DFT results

crystal & space group & functional & result \\
\hline
Ni$_2$YSrSi$_4$ & Amm2 & r²SCAN & resistivity × MFP, worst axis 27.1 ×10⁻¹⁶ Ω m² \\
GaIrRuCr & F-43m & r²SCAN & E$_f$ -0.39 eV per atom \\
C18H17BrO2S & P-1 & r²SCAN+rVV10 shifted to the HSE06 gap & n (λ = 589 nm, E at 38° to c) 1.71; refractive index n at 51° from [010] (λ = 589 nm) 1.89; refractive index n at 39° from [010] (λ = 589 nm) 1.98 \\
ScPd4Cu & C2/m & r²SCAN & imaginary dielectric function ε$_2$ (interband only) at 3 eV 14; imaginary dielectric function ε$_2$ (interband only) at 5 eV 6.9 \\
V$_2$SbP$_3$O$_{12}$ & C2/c & HSE06 & max abs(m) in V atomic spheres 1.51 μ_B \\
ordered Ba$_{0.5}$Ca$_{0.5}$Zr$_4$P$_6$O$_{24}$ & P-1 & r²SCAN & E$_f$ -3.02 eV per atom \\
Ga$_2$PdRh$_3$ & Pmc2$_1$ & r²SCAN & real part of the relative permittivity at 633 nm -10; absorptive part ε$_2$ of the complex permittivity for 633 nm light 27 \\
NbAuIn2 & P4/mmm & r²SCAN & CIELAB lightness 74; a* value -2; b* value 0.00; C* 2 \\
SnCa$_3$Si$_2$O$_9$ & P2$_1$/c & r²SCAN & density of states effective mass for electrons 0.54 m0; effective density of states in the conduction band at 300 K 1e+19 per cm³; energy separation to the next conduction band 0.78 eV; effective mass of holes 12 m0; valence-band density-of-states effective mass 12 m0; effective valence band density of states (300 K) 1e+21 per cm³ \\
Ga$_3$Ta$_2$Y$_4$C$_3$ & C2/c & r²SCAN & electronic density of states N(E$_F$) with SO coupling 0.28 per eV per atom \\
Zn$_2$YSi$_2$ & I4/mmm & r²SCAN & imaginary dielectric function ε$_2$ (interband only) at 3 eV 14; imaginary dielectric function ε$_2$ (interband only) at 5 eV 9.5 \\
SnPt$_3$Ba$_3$ & Cmcm & r²SCAN & reflectance at 450 nm 37 %; reflectance at 550 nm 47 %; reflectance at 633 nm 46 %; reflectance at 650 nm 46 % \\
IrRuScSi & F-43m & r²SCAN & imaginary dielectric function ε$_2$ (interband only) at 0.5 eV 11; imaginary dielectric function ε$_2$ (interband only) at 0.75 eV 11; imaginary dielectric function ε$_2$ (interband only) at 1 eV 11; imaginary dielectric function ε$_2$ (interband only) at 1.25 eV 15; imaginary dielectric function ε$_2$ (interband only) at 1.5 eV 26; imaginary dielectric function ε$_2$ (interband only) at 2 eV 23 \\
In$_2$YLaSe$_4$ & P2/m & r²SCAN & r²SCAN energy gap without spin-orbit interaction 0.92 eV \\
ThLiNSe & R-3m & r²SCAN & energy above the hull (EAH) 4 meV/atom; energy of cohesion 5.62 eV per atom; volumetric mass density 7.20 g/cm^3; E$_{form}$ (SOC) -1.908 eV per atom \\
ZnPtNi$_2$ & I-4m2 & r²SCAN & on-site magnetic moment m_Pt 0.19 μ_B \\